crystal, space group, functional, remark, energy of mixing from Hf3C2 and Nb3C2 in the R-3m structure [meV/atom]
Hf5Nb4C6 (hafnium niobium carbide), P1, r2SCAN meta-GGA, doubtful: it includes the strain energy of another functional's geometry, -21.37